Calculated properties

We ran GGA-PBEsol on Sn2AsS (R-3m) (-3.6% uniaxial strain along [11-20], other dimensions held) and found that its lowest optical phonon at the zone centre (negative if imaginary) is 66.00 cm⁻¹.
We ran GGA-PBEsol on ZrV2C (zirconium vanadium carbide) (Cmcm) and found that its volume is 12 Å³ per atom.
When the Zr-V-Au compound Zr3V3Au2 (R32) is calculated with r2SCAN meta-GGA, the density of states within about 0.4 eV of the Fermi level is 0.926 states/eV per atom, the highest zone-centre vibration of the computed cell is 299.8 cm⁻¹ and the energy of mixing from V3Au and Zr3Au in the Pm-3n structure is 60.05 meV/atom.
When SrCaAgAs (strontium calcium silver arsenide) (F-43m) (on the lattice of SrCaAgSb) is calculated with HSE06 hybrid DFT, the calculated smallest direct gap is 0.200 eV.
We ran RPA@r²SCAN on GaB2NAs2 (P3m1) and found that its energy of formation is -0.3 eV per atom.
We ran GGA-PBEsol on TiNiGe half-Heusler and found that its shear modulus (Hill average) is 91.02 GPa, its Young's modulus (Hill average) is 229.8 GPa, its elastic constant C11 is 266.3 GPa, its elastic constant C12 is 108.5 GPa, its elastic constant C44 is 100.1 GPa and its highest zone-centre vibration of the computed cell is 300.5 cm⁻¹.
When K2TlPO4 (Imm2) is calculated with G0W0+BSE, the binding energy of the lowest direct exciton is 0.873 eV, the energy of the lowest bright exciton is 4.996 eV and the refractive index at 589 nm with excitons is 1.851.
We ran BEEF-vdW on GdPd2In (Fm-3m) (+2% biaxial strain in the (001) plane) and found that its net moment is 1.8 μB per atom.
When Sn3Ge8Pb (P3m1) (-0.75% biaxial strain in the (11-20) plane) is calculated with MACE-MPA-0 (machine-learned potential), the lowest optical phonon at the zone centre (negative if imaginary) is 27.33 cm⁻¹.
When C2F4 (P21/c) (at 2 GPa) is calculated with rVV10, the lowest optical phonon at the zone centre (negative if imaginary) is 72.35 cm⁻¹.
We ran GGA-PBEsol on MgCdGe2As4 (I-4) (remark: doubtful: the gap is so narrow that the bands may be inverted) and found that its mean electron mass is 0.03 electron masses.
When KNa2Au3C6 (potassium sodium gold carbide) (C2/m) is calculated with EV93, the hole mass (harmonic mean over directions) is 0.815 m_e.
We ran r2SCAN meta-GGA on Cd3Zn3SeTe5 (P3m1) (+3% uniaxial strain along [0001], other dimensions held) and found that its energy relative to the unstrained cell is 7.518 meV/atom and its uniaxial stress, positive in tension is 2.545 GPa.
When Na2SrSbH (P4/mmm) is calculated with GGA-PBEsol, the volume is 23 Å³ per atom.
When VCoSi (F-43m) (+1.6% biaxial strain in the (001) plane) is calculated with r2SCAN meta-GGA, the lowest optical phonon at the zone centre (negative if imaginary) is 291.1 cm⁻¹, the mean lattice thermal conductivity at 300 K is 52.72 W/(m K), the lattice thermal conductivity across the c axis at 300 K is 50.98 W/(m K), the lattice thermal conductivity along the c axis at 300 K is 56.21 W/(m K) and the mean lattice thermal conductivity at 300 K with a single isotope of each element is 53.56 W/(m K).
When Y2TiNbGe2 (yttrium titanium niobium germanide) (P-4m2) is calculated with r2SCAN meta-GGA, the lattice constant a is 4.021 Å, the lattice constant c is 7.815 Å, the density is 6.095 g/cm³ and the mean distance to the nearest neighbour is 2.829 Å.